Calculated properties

compound; case; theory; remark; mean energy of the second-lowest majority-spin zirconium d level in the conduction band above the valence band maximum [eV]; second-lowest majority-spin Zr d conduction-band level bottom above the VBM [eV]; upper band edge of the 2nd-lowest Zr d level (majority spin) in the CB above the VB edge [eV]; fractional occupancy of the second-lowest Zr d-derived level in the conduction band, majority spin [%]; Zr-projected weight of the second-lowest majority-spin Zr d level within the conduction band [%]
GaN (P63mc) with Zr on 6.25% of the Ga sites (2.7×10²¹ cm⁻³); periodic array of neutral dopants, at the undoped r2SCAN lattice, no spin-orbit coupling; r2SCAN; "not checked against measurements; dopant states pin the Fermi level, so the carrier count is an estimate"; 4.43; 4.40; 4.48; 0.0; 60